Simulation summary

- hexagonal ZrMnGe (space group No. 189): r²SCAN net magnetization 0.96 Bohr magnetons per atom
- hexagonal MnNi5Ge3(10-12) surface (space group No. 193): r²SCAN E_surf 1.46 J/m2
- tetragonal ordered AcTe0.5Se0.5 (space group No. 141): r²SCAN+rVV10 V/N 34.2 Å³/atom
- tetragonal Ba3CuScZrO7 (space group No. 129): r²SCAN net magnetization 0.00 Bohr magnetons per atom
- monoclinic ZnInO(PO4) (space group No. 15): r²SCAN+rVV10 V/N 11.9 Å³/atom
- Ba16Ru3O20 (space group Immm): r²SCAN heat of formation -2.50 eV/atom
- TaMo7Ge4Si12 (space group P4/mmm): r²SCAN incompressibility 204 GPa
- tetragonal CaThSb2 (space group No. 123): r²SCAN computed Eg 0.00 eV
- tetragonal KBe4P3 (space group No. 123): r²SCAN weighted surface energy of the Wulff shape 0.48 J/m2, equilibrium morphology flatness 1.55, elongation of the equilibrium crystal shape 1, Wadell sphericity of the Wulff polyhedron 0.86, formation energy of a 5-nanometer particle -0.408 eV/atom
- NaLi2Al3Sb2Te2Br2 (space group P-4m2): HSE06 computed Eg 2.17 eV
- monoclinic VAl4 (space group No. 11): r²SCAN modulus of elasticity in shear 89 GPa, elastic modulus 216 GPa
- tetragonal ordered HfGa0.5Al0.5(114) surface (space group No. 109): r²SCAN E_surf 1.99 J/m2
- cubic ReTeS (space group No. 216): r²SCAN density ρ 8.83 g/cc, energy relative to competing phases -12 meV per atom, E_coh 4.64 eV/atom
- MgReCN (space group P63mc), (10-13) surface: r²SCAN+rVV10 (remark: may be polar) E_surf 2.86 J/m2
- monoclinic LiGdCu8Mg2Si4Te4Se12 (space group No. 6): HSE06 computed Eg 1.65 eV
- triclinic CuMgSe4O10 (space group No. 2): r²SCAN+U+rVV10 net magnetization 0.00 Bohr magnetons per atom